Simulation summary

ωB97X-D3(BJ) predicts that gaseous Sn(tBu)⁻ (triplet, anion of: (tert-butyl)tin) has a ZPE of 3.254 eV. ωB97M-V/SMD//B3LYP-D4 predicts that the second transition state in the aqueous oxidation of the Si-Si bond of SiF3-SiH3 (a cluster model of silicon) by H2O2 (3 further explicit waters, etchant at 1 mol/L, multistep oxidation; at this point: H transfer) has a Si–Si(leaving group) Wiberg bond index of 0.90, a net atomic charge of the silicon centre from intrinsic atomic orbitals of 1.64 e and a net atomic charge of the leaving Si from IAO population analysis of 0.31 e. DD-PBE0 on HSE06 geometries gives the C_Al-N_O complex in alpha-aluminium oxide (charge -1, spin 1/2, about C1 symmetry, nucleus: Al with 5 O at 1.87 to 1.99 Å and 1 N at 2.01 Å, 2.87 Å from the atom with the most spin) (remark: this charge is never the stable one) a Voronoi atomic spin population ρ of 0.013 electrons. RPBE gives interstitial H at the Σ3 (112)[1-10] symmetric tilt grain boundary in L12 Al3Sc (one solute atom per 1.64 nm²) (remark: not checked against measurements; the cut leaves faces that lie above the crystal's plain ones) a Rice-Wang strengthening energy per solute atom (positive = strengthening, negative = embrittling), solute in its most stable site on either fracture surface of -0.72 eV.